Simulation summary

PBEsol on r²SCAN geometries predicts that an extra Ru atom in amorphous GeSe2 (charge 0, mean over cells' lowest sites) (remark: not checked against measurements; a learned potential made the glass; the guest binds to a flaw of the glass in some cells; this method may prefer other sites) has a solution energy referenced to bulk Ru of -0.33 eV and a solution energy referenced to the isolated Ru atom of -8.10 eV.
RPBE on rescaled r²SCAN geometries predicts that a B interstitial in cubic Al-Sc compound Al3Sc (space group Pm-3m) (most stable position, B coordination: 4 Al + 2 Sc, B precursor: B2H6, by-product: H2) (remark: not checked against measurements) has a solution energy E_sol excluding zero-point energy of 1.57 eV and a heat of solution with the ZPE correction calculated in r2SCAN of 1.26 eV.
RPBE on r²SCAN geometries gives a Hf-on-Ni substitution in cubic Ni-Al compound NiAl (space group Pm-3m) (remark: not checked against measurements) an E_sol(Hf), μ_Hf = E_bulk(Hf), μ_Ni = E_bulk(Ni) of 2.58 eV.
RPBE on r²SCAN geometries gives W interstitial in a-Ta50Si20N30 (inserted into the largest voids, then relaxed, average over sites) (remark: not checked against measurements; a learned potential made the glass; the glass settled further at some sites) a solution energy referenced to bulk W of 0.98 eV.
r²SCAN+rVV10 on rescaled r²SCAN geometries gives interstitial Cl in Ni3Al (space group Pm-3m) (most stable site, Cl taken from Cl2 gas) (remark: not checked against measurements; run without spin, though r2SCAN would give the crystal moments; the small cell strains the interstitial, raising its energy) a solution energy E_sol excluding zero-point energy of 4.00 eV and a heat of solution with the ZPE correction calculated in r2SCAN of 4.06 eV.
r²SCAN+rVV10 gives one He atom in amorphous hydrogenated silicon carbonitride (a-SiCN:H) containing 21 at.% hydrogen (Si46N32C26H28 model) (most stable location in one simulation box, center-to-nearest-atom distance in undisturbed glass: 2.19 Å, shortest contact: He···H 2.20 Å) (remark: not checked against measurements; the glass is a bond-switching model) an energy of solution from the gas phase (negative if energetically favourable) of -0.02 eV and a zero-point vibrational energy (ZPVE) correction to the solution energy of 0.03 eV.
r²SCAN on r²SCAN+rVV10 geometries gives one H2O molecule in Si40O70 model of amorphous SiOₓ with x = 1.75 (most stable location in one simulation box, center-to-nearest-atom distance in undisturbed glass: 2.5 Å, shortest contact: H···O 1.88 Å) (remark: not checked against measurements; the glass is a bond-switching model) an energy of solution from the gas phase (negative if energetically favourable) of -0.41 eV.
HSE06 on r²SCAN geometries predicts that an extra Al atom in organosilicate glass (SiCOH) with CH2 as a quarter of its bridges (charge +1, Fermi level at mid-gap, mean over cells' lowest sites) (remark: not checked against measurements; the glass is a bond-switching model) has a solution energy referenced to the isolated Al atom of -2.56 eV.
optB86b-vdW on r²SCAN geometries predicts that Al on Si's site in NiSi (space group Pnma) (rich limits set by the pure elements or spontaneous vacancies, ignoring other compounds) (remark: not checked against measurements) has a solution energy of Al under Ni-rich conditions, relative to bulk Al of -1.16 eV and a solution energy of Al under Si-rich conditions, relative to bulk Al of -0.18 eV.
PBEsol on r²SCAN geometries gives an extra K atom in borosilicate glass with four B to 15 Si (charge +1, Fermi level at mid-gap, mean over cells' lowest sites) (remark: not checked against measurements; the glass is a bond-switching model) a solution energy referenced to bulk K of -2.17 eV and a solution energy referenced to the isolated K atom of -3.10 eV.
RPBE on rescaled r²SCAN geometries gives interstitial P in RuAl (space group Pm-3m) (most stable site, P next to 2 Al and 4 Ru, P taken from P2 gas) (remark: not checked against measurements) a solution energy E_sol excluding zero-point energy of 2.00 eV and a heat of solution with the ZPE correction calculated in r2SCAN of 2.07 eV.
r2SCAN meta-GGA predicts that the V_Cu–Br complex in tetragonal Cu-Al compound CuAl2 (space group I4/mcm) (Br coordinated by 6 Al and 2 Cu, one Al displaced from its own site onto the Cu sublattice, vacancy formation energy included, Br referenced to Br2 gas and removed Cu to elemental Cu) (remark: not checked against measurements) has a solution energy E_sol excluding zero-point energy of 2.53 eV and a solution energy E_sol including zero-point energy of 2.54 eV.
r2SCAN meta-GGA predicts that Br bound to a monovacancy in cubic Mo (space group Im-3m) (Br coordination: 14 Mo, incl. E_f(vacancy), Br source: HBr, H2 released) (remark: not checked against measurements) has a solution energy E_sol excluding zero-point energy of 4.03 eV and a solution energy E_sol including zero-point energy of 4.02 eV.
r2SCAN meta-GGA gives C trapped at a vacancy of Co in CoSi (space group P213) (C next to 2 Co and 4 Si, including the vacancy's formation, C taken from CH4 with release of H2, removed Co referred to the pure element) (remark: not checked against measurements) a solution energy E_sol excluding zero-point energy of 6.32 eV and a solution energy E_sol including zero-point energy of 5.74 eV.
r2SCAN meta-GGA predicts that Ta interstitial in a-WN (inserted into the largest voids, then relaxed, average over sites) (remark: not checked against measurements; a learned potential made the glass) has a solution energy referenced to bulk Ta of -1.13 eV.
r2SCAN meta-GGA predicts that H trapped at a vacancy of Ta in TaN (space group P-62m) (the lowest of the inequivalent Ta sites, H next to 3 Ta and 6 N, including the vacancy's formation, H taken from H2 gas, removed Ta referred to the pure element) (remark: not checked against measurements) has a solution energy E_sol excluding zero-point energy of 2.75 eV and a solution energy E_sol including zero-point energy of 2.85 eV.
PBE0-D3(BJ) on r²SCAN+rVV10 geometries predicts that one Cl2 molecule in non-crystalline SiC hydrogenated to 42 at.% H (cell formula Si40C44H60) (most stable location in one simulation box, center-to-nearest-atom distance in undisturbed glass: 2.17 Å, shortest contact: Cl···H 1.90 Å) (remark: not checked against measurements; the glass is a bond-switching model; for the intact gas, which may also react with the glass) has an energy of solution from the gas phase (negative if energetically favourable) of -0.17 eV.
PBE0-D3(BJ) on r²SCAN+rVV10 geometries predicts that one CO2 molecule in a-SiO2 with OH:Si = 1:6 (Si36O75H6 cell) (site of lowest insertion energy in one supercell, nearest atom of the unperturbed glass 3.02 Å from its center, tightest contact O–O 2.83 Å) (remark: not checked against measurements; the glass is a bond-switching model) has an energy of solution from the gas phase (negative if energetically favourable) of -0.27 eV.
r²SCAN on r²SCAN+rVV10 geometries gives one H2 molecule in methyl-terminated OSG (SiCOH) with Me/Si ≈ 0.67 (Si27C18O45H54 cell) (site of lowest insertion energy in one supercell, nearest atom of the unperturbed glass 2.83 Å from its center, tightest contact H–H 2.81 Å) (remark: not checked against measurements; the glass is a bond-switching model) an energy of solution from the gas phase (negative if energetically favourable) of -0.07 eV.
DD-PBE0 on r²SCAN geometries gives Ru interstitial in a-Si4O5N2 (charge state q = +1, electron chemical potential at midgap, average over the cells' most stable sites) (remark: not checked against measurements; a learned potential made the glass) a solution energy referenced to the isolated Ru atom of -2.33 eV.
PBEsol on r²SCAN geometries gives an extra Pb atom in fluorosilicate glass (SiOF) with 7% F (for q = 0, averaged over cells with only the lowest-energy site of each counted) (remark: not checked against measurements; the glass is a bond-switching model) a solution energy referenced to bulk Pb of 3.12 eV and a solution energy referenced to the isolated Pb atom of -0.22 eV.
optB86b-vdW on r²SCAN geometries predicts that a Mo-on-Si substitution in tetragonal WSi2 (tungsten silicide) (space group I4/mmm) (remark: not checked against measurements; may not be converged with the cell's size) has an E_sol(Mo), μ_Mo = E_bulk(Mo), μ_Si = E_bulk(Si) of 3.49 eV.
RPBE on rescaled r²SCAN geometries gives an O interstitial in hexagonal Pd2Si (palladium silicide) (space group P-62m) (energetically most favorable site, gaseous O2 as the O reservoir) (remark: not checked against measurements) a solution energy E_sol excluding zero-point energy of -0.13 eV and a heat of solution with the ZPE correction calculated in r2SCAN of -0.12 eV.
DD-PBE0 on r²SCAN geometries gives an extra Cd atom in OSG (SiCOH) in which one quarter of the bridges are CH2 (for q = 0, averaged over cells with only the lowest-energy site of each counted) (remark: not checked against measurements; the glass is a bond-switching model) a solution energy referenced to the isolated Cd atom of 0.07 eV.
r²SCAN+rVV10 predicts that one Kr atom in non-crystalline ZrO2 (most stable location in one simulation box, center-to-nearest-atom distance in undisturbed glass: 2.2 Å, shortest contact: Kr···O 2.64 Å) (remark: not checked against measurements; a learned potential made the glass) has an energy of solution from the gas phase (negative if energetically favourable) of 1.77 eV and a zero-point vibrational energy (ZPVE) correction to the solution energy of 0.03 eV.
r2SCAN meta-GGA gives K interstitial in a-Ta2O5 (charge state q = +1, electron chemical potential at midgap, average over the cells' most stable sites) (remark: not checked against measurements; a learned potential made the glass) a solution energy referenced to bulk K of -3.35 eV and a solution energy referenced to the isolated K atom of -4.20 eV.
PBE0-D3(BJ) on r²SCAN+rVV10 geometries gives one Cl2 molecule in Si32P4O74 model of phosphosilicate glass with one phosphorus atom per eight silicon atoms (most stable location in one simulation box, center-to-nearest-atom distance in undisturbed glass: 3.07 Å, shortest contact: Cl···O 3.00 Å) (remark: not checked against measurements; the glass is a bond-switching model) an energy of solution from the gas phase (negative if energetically favourable) of -0.56 eV.
r2SCAN meta-GGA gives the V_Ta–H complex in hexagonal TaB2 (tantalum boride) (space group P6/mmm) (Ta vacancy creation plus H insertion beside 1 B, chemical potentials set by H2 gas and pure tantalum) (remark: not checked against measurements; the real crystal is probably full of vacancies, unlike this ideal one) a solution energy E_sol excluding zero-point energy of 1.64 eV and a solution energy E_sol including zero-point energy of 1.71 eV.
r2SCAN meta-GGA predicts that an extra Ca atom in methyl-doped organosilicate glass (SiCOH) at one CH3 to three Si (charge state q = +1, electron chemical potential at midgap, average over the cells' most stable sites) (remark: not checked against measurements; the glass is a bond-switching model) has a solution energy referenced to bulk Ca of -0.38 eV and a solution energy referenced to the isolated Ca atom of -2.48 eV.
RPBE on r²SCAN geometries predicts that Ti on Re's site in Re (space group P63/mmc) (remark: not checked against measurements) has a solution energy of Ti relative to bulk Ti of 0.26 eV.
PBEsol on r²SCAN geometries predicts that Pt interstitial in a-W2N (inserted into the largest voids, then relaxed, average over sites) (remark: not checked against measurements; a learned potential made the glass) has a solution energy referenced to bulk Pt of -0.11 eV.
r2SCAN meta-GGA gives the V_N–I complex in cubic TiN (titanium nitride) (space group Fm-3m) (6 Ti and 12 N around I, counting N vacancy formation relative to pure N, I supplied by HI with loss of H2) (remark: not checked against measurements; the small cell strains the trapped impurity, raising its energy) a solution energy E_sol excluding zero-point energy of 11.61 eV and a solution energy E_sol including zero-point energy of 11.65 eV.